Simulation summary

S at the Σ3 (111)[11̄0] symmetric tilt grain boundary in bcc Mo, interstitial impurity, 2.91 impurity atoms per nm² by LAK + Landauer transport (remark: the same calculation in r2SCAN missed its lab check on pure metals' clean boundaries; may not be converged) -> solute-induced increase in specific grain boundary resistance 0.225 fΩ m², resistance-area product 1.03 fΩ m², mean electron reflection probability 54.5 %, Landauer–Büttiker conductance per unit area 0.5283 ×10¹⁵ S/m²
Ta solute at the (202̄1)[12̄10] STGB in hcp Ru, substitutional at Ru site, 4.18 solute atoms/nm² by LAK + Landauer transport (remark: the same calculation in r2SCAN missed its lab check on pure metals' clean boundaries; may not be converged) -> solute-induced increase in specific grain boundary resistance 0.122 fΩ m², resistance-area product 0.588 fΩ m², mean electron reflection probability 46.9 %, Landauer–Büttiker conductance per unit area 0.7980 ×10¹⁵ S/m²